GGA-PBE predicts that a freestanding sheet of Sn3S5Se (remark: doubtful) has an E_vac − E_CBM of 5.3 eV.
LDA+U predicts that a sheet of VOCl (space group Pmmn) (1 layer) has an E_vac − E_CBM of 5.2 eV.
PBEsol+D3 gives a freestanding sheet of TlGaSSe (space group P3m1, no. 156) (N = 2 layers) (remark: doubtful) an E_vac − E_CBM of 4.7 eV.
PBE+D3(BJ) predicts that a sheet of BiSbTe3 (space group P2/m) (2 layers) has an E_vac − E_CBM of 4.4 eV.